compound & system & functional & remark & harmonic freq. (intensity-weighted avg.) [cm^-1] \\
\hline
amorphous SiO2 with 4.1 OH per nm² & band of the C-C stretch of CH3 bonded to C (mixed with the rock of CH3 bonded to C; the higher in wavenumber of 2 such; 2 modes per cell) at the reacting site after the step O-H* + SiMe3(NEt2) → O-SiMe2(NEt2)* + CH4, 1.5 nm² cell & r2SCAN+rVV10 & such values missed their lab check in r2SCAN+rVV10; one small patch, and a learned potential made the glass; the product may have lower forms & 1039 \\